Simulation summary

Calculations on Ta2Au2In in I4/mmm with optB88-vdW (remark: doubtful: it includes the strain energy of another functional's geometry) yield a formation enthalpy of 0.00 eV atom⁻¹.
With LDA, we obtain for ordered Ca2AsBr0.5I0.5 in No. 166 an effective mass of electrons of 0.39 mₑ.
With optB86b-vdW, we obtain for W2Nb2CN in No. 156 a density of states within about 0.2 eV of the Fermi energy of 0.505 states/eV per atom.
Calculations on Ba3Mg2ZnCu6 in No. 12 with r2SCAN+SOC (remark: doubtful: it includes the strain energy of another functional's geometry) yield a ΔH_mix relative to BaMgCu2 (R-3m) and BaZnCu2 (R-3m) of 3.407 meV per atom.
With HSE06+D3(BJ), we obtain for I8Br3Cl in No. 1 an effective mass of electrons of 0.67 mₑ.
With LDA, we obtain for HfTi2Fe in No. 71 a density of states within about 0.2 eV of the Fermi energy of 1.084 states/eV per atom and a mean Fermi velocity ⟨vF⟩ of 2.319 10⁵ m/s.
With HSE12s, we obtain for TiSiO4 in I-4 (+1.5% biaxial strain in the (001) plane) a calculated min. direct gap of 6.391 eV.
With PET-OMat-S (machine-learned potential), we obtain for Ni5Sn in No. 65 a lowest q = 0 optical phonon frequency ν_opt (minus sign if imaginary) of 132.3 cm-1.
Calculations on BaCuAuF6 in No. 5 with WC (remark: doubtful: the run may have ended in a false, metastable or unconverged electronic or spin state) yield a largest atomic spin magnetic moment of 0.000 Bohr magnetons.
With PET-OMat-S (machine-learned potential), we obtain for Ba2V3O9 in No. 4 (+2.25% uniaxial strain along [001]) (remark: without LO-TO splitting) a maximum zone-center phonon frequency (no LO-TO splitting) of 885 cm-1.
With r2SCAN-L, we obtain for MnFeAl2 in No. 123 (+2% biaxial strain in the (100) plane, other dimensions held) a density of states within about 0.2 eV of the Fermi energy of 0.672 states/eV per atom, a mean Fermi velocity ⟨vF⟩ of 2.703 10⁵ m/s, a spin polarization near the Fermi level of -55.09 % and a largest atomic spin magnetic moment of 2.465 Bohr magnetons.
With optPBE-vdW, we obtain for ordered ZnS0.25Te0.75 in No. 160 a calculated band gap of 0.38 eV.
Calculations on TaV3WRu in No. 44 with PBEsol yield a polycrystalline longitudinal elastic wave velocity vl of 5.565 km s⁻¹, a S-wave velocity of the polycrystalline material of 2.817 km s⁻¹ and a ΘD (elastic) of 388.2 K.
With PET-OMat-S (machine-learned potential), we obtain for IrNi2GaB in No. 123 a G_Hill of 50.47 GPa, a Hill-averaged Young's modulus of 139.3 GPa, an elastic tensor component C11 of 336.6 GPa, an elastic tensor component C12 of 115.5 GPa, an elastic tensor component C13 of 101.2 GPa and an elastic tensor component C33 of 447.6 GPa.
Calculations on CsKC8N6 in Cm with PBEsol yield a bulk modulus B of 10 GPa.
Calculations on MoCo5RhGa in No. 47 with PBEsol yield a density of states within about 0.4 eV of the Fermi energy of 1.208 states/eV per atom, a spin polarization near the Fermi level of -4.24 %, a G_Hill of 130.7 GPa, a Hill-averaged Young's modulus of 335.7 GPa, a maximum zone-centre phonon frequency ω_max of the modelled cell of 281.0 cm-1 and a largest atomic spin magnetic moment of 0.253 Bohr magnetons.